Simulation summary

Formula & Symmetry & Method & Result \\
\hline
Al3PSe3 & Pmm2 & r²SCAN & density 3.49 g/cc; cohesive energy E_c 4.03 eV/atom \\
Cl3CsNb & P6_3/mmc & r2SCAN+rVV10 & density 4.06 g/cc; E_hull (compound itself excluded from the hull) 74 meV/atom; cohesive energy E_c 4.11 eV/atom \\
GaSbTeZn & Cm & r2SCAN+rVV10 & density 5.63 g/cc; E_hull (compound itself excluded from the hull) 25 meV/atom; cohesive energy E_c 2.85 eV/atom \\
HoI5Pb2S & P-3m1 & PBE & density 5.23 g/cc; E_hull (compound itself excluded from the hull) 16 meV/atom \\